Simulation summary

## Co(0001) with 25% of its top-layer atoms replaced by Zn
RPBE results
remark: the added element's arrangement is assumed
d-band center of surface-layer Co relative to the Fermi level: -1.41 eV
d-band center of surface-layer Zn relative to the Fermi level: -6.64 eV